Simulation summary

beta-Ga2O3 in C2/m, Er on Ga's site, site 4i at 0.34 0 0.19, in the growth that favours it most | r2SCAN with HSE06 band edges | formation energy with Fermi level in mid gap 1.25 eV
ordered Mg0.5Zn0.5Se in #122, zinc on the selenium site, growth conditions most conducive to defect formation | r2SCAN+rVV10 with HSE06 band edges (remark: further charges may be stable) | formation energy with Fermi level in mid gap 2.97 eV
ordered In1.75Ga0.25O3 in #15, gallium vacancy defect, growth conditions most conducive to defect formation | r2SCAN with HSE06 band edges (remark: further charges may be stable) | formation energy with Fermi level in mid gap 6.14 eV
Sr3Ta6Si4O26 in P-62m, interstitial H, in the growth that favours it most | r2SCAN with HSE06 band edges | formation energy with Fermi level in mid gap -0.54 eV
ordered AgInTe0.5Se1.5 in #5, interstitial hydrogen atom, growth conditions most conducive to defect formation | r2SCAN+rVV10 with HSE06 band edges | formation energy with Fermi level in mid gap 1.31 eV
Cu2 Mg1 S4 Sn1 in #121, copper on the magnesium site, growth conditions most conducive to defect formation | r2SCAN with HSE06 band edges | formation energy with Fermi level in mid gap 0.20 eV
O9 P2 Sr2 Ti1 in #9, strontium on the titanium site, growth conditions most conducive to defect formation | r2SCAN with HSE06 band edges | formation energy with Fermi level in mid gap 3.12 eV
Ruddlesden-Popper Ba2ZrS4, potassium-on-barium substitution, growth conditions most conducive to defect formation | r2SCAN+rVV10 with HSE06 band edges (remark: The perfect crystal gains by a distortion that a defect or a carrier set off in another calculation, so it is probably unstable at 0 K, and these numbers are for the undistorted form) | formation energy with Fermi level in mid gap 0.63 eV
high-temperature clinoenstatite (MgSiO3), silicon on the magnesium site, 4e (0, 0.1, 0.25), under optimal growth conditions for forming this defect | r2SCAN with HSE06 band edges (remark: further charges may be stable) | formation energy with Fermi level in mid gap 1.55 eV
ordered Ba0.5Ca0.5Ga2O4 in #44, oxygen vacancy defect, 4d site at (0, 0.33, 0.08), at the chemical potential limit giving the lowest defect formation energy | r2SCAN with HSE06 band edges (remark: further charges may be stable) | formation energy with Fermi level in mid gap 0.26 eV
Ca1 O6 Te1 Ti1 in #149, nitrogen-on-oxygen substitution, growth conditions most conducive to defect formation | r2SCAN with HSE06 band edges | formation energy with Fermi level in mid gap 4.56 eV
O6 Sc1 Y3 in #206, promethium-on-yttrium substitution, growth conditions most conducive to defect formation | r2SCAN with HSE06 band edges | formation energy with Fermi level in mid gap 0.36 eV